Calculated properties

r²SCAN gives NbW2MoSi8 (Cmmm) a formation energy of -0.38 eV per atom.